Calculated properties

Calculations on B₂F₂O₃Sr (P31m) with DFT (r2SCAN) yield a net magnetic moment μ of 0.00 μB/atom.

With DFT (r2SCAN), we obtain for AsSc₂Se (I4₁/amd) a net magnetic moment μ of 0.00 μB/atom.

Calculations on CrVO4 (Pmn21) with r²SCAN+U yield a net magnetic moment μ of 0.50 μB/atom.

Calculations on Mg2HfZr3N6 (P-1) with DFT (r2SCAN) yield a net magnetic moment μ of 0.00 μB/atom.

With rev-vdW-DF2, we obtain for ErITe (Pmmn) (remark: 4f moments left out) a net magnetic moment μ of 0.00 μB/atom.

With DFT (r2SCAN), we obtain for CaLi₃O₅Sb (P1̄) a net magnetic moment μ of 0.00 μB/atom.

With DFT (r2SCAN), we obtain for VMo3N4 (P63mc) a net magnetic moment μ of 0.04 μB/atom.

With DFT (r2SCAN), we obtain for AlO(OH) (R3m) a net magnetic moment μ of 0.00 μB/atom.

Calculations on Al2Si2O7 (Fdd2) with DFT (r2SCAN) yield a net magnetic moment μ of 0.00 μB/atom.

With r²SCAN+U, we obtain for AgCuO (Cmme) a net magnetic moment μ of 0.00 μB/atom.

With DFT (r2SCAN), we obtain for CaO₂Tl₂ (P3̄m1) a net magnetic moment μ of 0.00 μB/atom.

With DFT (r2SCAN), we obtain for ordered Ge₀.₂₅Si₀.₇₅C (I4̄2m) a net magnetic moment μ of 0.00 μB/atom.